Simulation summary

When calcium ferrite-type In2O4Sr is calculated with HSE06, the computed smallest direct band-gap energy E_g,dir is 3.57 eV, the computed band gap with SOC is 3.51 eV, the volumetric mass density is 6.83 g/cm³ and the energy above the convex hull of competing phases is -46 meV per atom. In experiments on In2O4Sr (Pnma), the band gap is 3.6 eV (tunnel structure).
When the (201) surface of Mo3B2 (space group P4/mbm) is calculated with r2SCAN, the surface energy σ is 2.82 J/m2.
When a (103)-oriented tetragonal As32Be7Cd8Si16Zn surface (space group I-4) is calculated with r2SCAN (remark: may be polar), the surface energy σ is 0.81 J/m2.
When a (100)-oriented monoclinic BeLiN surface (space group P21/c) (against: water) is calculated with HSE06, as a correction to r2SCAN+rVV10, the HSE06 ionization potential is 4.06 eV and the electron affinity (EA) from the HSE06 hybrid functional is 0.18 eV.